P₂PbSi (P3m1, #156) (-0.8% biaxial strain in the (0001) plane) was studied in PBE+D3(BJ), where its V/N equals 25.0 Å³ per atom.

TaNbWC3 (P-62m) was studied in PBE, where its V/N equals 11.8 Å³ per atom.

C₂SiTa (P3m1, #156) (+1.5% uniaxial strain along [0001]) was studied in PBE, where its V/N equals 12.5 Å³ per atom.

Within PBEsol, SrFe2GeO6 (P4/mmm) (at 2 GPa) is found to have a V/N of 10.4 Å³ per atom.

Within MACE-MPA-0 (machine-learned potential), CaYPS (P4/mmm) is found to have a V/N of 23.1 Å³ per atom.

Co₂O₈TeW (P2, #3) was studied in SevenNet-l3i5 (machine-learned potential), where its V/N equals 11.5 Å³ per atom.

Within PBEsol, AlAs₆Ga₇P₂ (R3, #146) (-1.2% biaxial strain in the (0001) plane) is found to have a V/N of 19.8 Å³ per atom.

BN₂Sc (P3m1, #156) (at 5 GPa) was studied in PET-OMat-S (machine-learned potential), where its V/N equals 10.0 Å³ per atom.